First-principles data

Pd (Fm-3m, no. 225), interstitial S at the 1/2⟨110⟩ edge dislocation, b = 1/2⟨110⟩, line direction ⟨112⟩, slip plane (111), defect spacing of 9.5 Å along the line / GGA-PBEsol / d_NN(S) in the bulk: 2.14 Å / Löwdin charge of S in the bulk: 0.34 e